DFT results

CoY₂MgO₆ [R3̄], (112̄0) slab, film thickness 8.1 Å by GGA-PBEsol → WF 5.60 eV